DFT results

## MgZn5S2Te4 (space group P3m1)
HSE06 results
calculated band gap Eg: 1.42 eV

## Nb2C (niobium hemicarbide) (space group P-3m1)
PBEsol results
lowest optical-branch frequency at the BZ center (negative for an imaginary mode): 155.1 cm⁻¹

## In3Ga2AlN6 (space group P3m1)
PBEsol results
Debye temperature from elastic constants: 473.3 K

## B3P2Sb (space group P3m1), -0.75% biaxial strain in the (0001) plane
revTPSS results
V/N: 13.5 Å³ per atom

## Mg2Sc2Ag3 (space group R-3m)
PBEsol results
remark: without LO-TO splitting
highest phonon wavenumber at q = 0 (without LO–TO splitting): 273 cm⁻¹

## Th2N2Se (space group P-3m1)
r²SCAN results
V/N: 20.3 Å³ per atom

## ordered Al0.5Ga0.5P0.25As0.25Sb0.5 (space group Amm2)
SevenNet-0 (machine-learned potential) results
Voigt–Reuss–Hill shear modulus: 20.32 GPa
VRH-averaged elastic modulus E: 54.22 GPa
maximum zone-centre vibrational frequency of the computational cell: 352.1 cm⁻¹
ΔE_mix vs. Amm2 Ga4PAsSb2 and Amm2 Al4PAsSb2: -7.461 meV/atom
Poisson's ratio (Voigt–Reuss–Hill average): 0.334
estimated Vickers hardness (empirical correlation): 3.069 GPa

## CuZn3Te4 (space group P-43m), +2% biaxial (110) strain at constant perpendicular cell length
HSE06 results
calculated band gap Eg: 0.00 eV

## HfMoS3Te (space group P3m1), external pressure of 4 GPa
HSE06+D3(BJ) results
electronic density of states near the Fermi level (within about 0.2 eV): 0.513 states/eV per atom

## Ta2VC3 (space group P4/nmm)
PET-OMat-S (machine-learned potential) results
V/N: 10.6 Å³ per atom

## Nb4Mo3Ni (space group Pmmm)
r²SCAN results
D_calc: 9.221 g/cm3
average nearest-neighbor distance: 2.721 Å
unit-cell parameter a: 3.227 Å
unit-cell parameter b: 4.497 Å
unit cell dimension c: 8.914 Å
Ni-site bond length averaged over the 8 nearest neighbours: 2.746 Å

## ZnAl2GeN4 (space group I-42m)
BLYP+U results
⟨ε∞⟩: 4.890
mean long-wavelength refractive index: 2.211
extraordinary minus ordinary refractive index: 0.006

## Ca4PdPtAu2P4 (space group Imm2)
r2SCAN+SOC results
ΔE_mix vs. P-6m2 Ca2PdAuP2 and P-6m2 Ca2PtAuP2: -1.675 meV/atom

## CaTi2O4-type magnesium aluminium oxide, +1% [001] uniaxial strain
r2SCANh results
calculated band gap Eg: 7.00 eV

## AgAuCuSbTe4 (space group P222)
PBEsol results
remark: without LO-TO splitting
highest phonon wavenumber at q = 0 (without LO–TO splitting): 157 cm⁻¹

## LaY2Rh3C6 (space group C2)
r2SCAN+D3(BJ)+SOC results
electronic density of states near the Fermi level (within about 0.4 eV): 0.190 states/eV per atom

## ordered Ba0.5Sr0.5CO3 (space group P2_1/m)
MACE-MPA-0+D3(BJ) (machine-learned potential) results
V/N: 14.8 Å³ per atom

## CaGaAlSe2S2 (space group P2_1), (010)-plane biaxial strain: -0.8%
SevenNet-0 (machine-learned potential) results
V/N: 25.0 Å³ per atom

## YPdIn (space group P-62m)
r²SCAN results
lowest optical-branch frequency at the BZ center (negative for an imaginary mode): 81.86 cm⁻¹

## LaAg2Al2 (space group I4/mmm)
r²SCAN results
unit-cell parameter a: 4.533 Å
unit cell dimension c: 10.47 Å
D_calc: 6.308 g/cm3
average nearest-neighbor distance: 2.769 Å
minimum first-shell distance around Al: 2.566 Å
longest center-to-vertex distance in the Al coordination polyhedron: 2.630 Å

## Sc2NiSb (space group Amm2), lattice fixed to that of Sc2NiAs
AM05 results
electronic density of states near the Fermi level (within about 0.2 eV): 0.661 states/eV per atom
Fermi velocity averaged over the Fermi surface: 2.745 10⁵ m/s

## HgZn5Te6 (space group P3m1)
r2SCAN+rVV10 results
calculated band gap Eg: 0.89 eV

## Ga2AlBSb4 (space group P-42m)
PET-MAD-S 1.6 (machine-learned potential) results
V/N: 26.0 Å³ per atom

## GaSb (gallium(III) antimonide)
HSE06 results
V/N: 28.9 Å³ per atom

## Hf2N2S (space group Immm)
r²SCAN results
V/N: 16.4 Å³ per atom

## Sc2GaN3 (space group Pmmm)
LAK results
calculated band gap Eg: 1.25 eV

## AgZn2BO4 (space group I-42m)
rVV10 results
remark: doubtful: it includes the strain energy of another functional's geometry
formation energy from the elements: -1.59 eV per atom

## SrAuAs (space group P63/mmc), on the lattice of SrAgAs
PBEsol results
remark: doubtful: differences from other cells or methods may come from unequal k-meshes, smearings or other settings
lowest optical-branch frequency at the BZ center (negative for an imaginary mode): 50.79 cm⁻¹

## HfSn4Se9Te (space group P3m1), lattice fixed to that of HfPt4Se9Te
r²SCAN results
electronic density of states near the Fermi level (within about 0.4 eV): 0.102 states/eV per atom

## ordered Ba1.5Sr0.5Ag2Se3 (space group Cm), (100)-plane biaxial strain: -1%
r²SCAN results
lowest optical-branch frequency at the BZ center (negative for an imaginary mode): 37.65 cm⁻¹

## RuSbAs (space group Pmn21)
PBEsol results
V/N: 18.7 Å³ per atom

## Sn3SSe2Te3 (space group P3m1)
rev-vdW-DF2 results
remark: without LO-TO splitting
highest phonon wavenumber at q = 0 (without LO–TO splitting): 214 cm⁻¹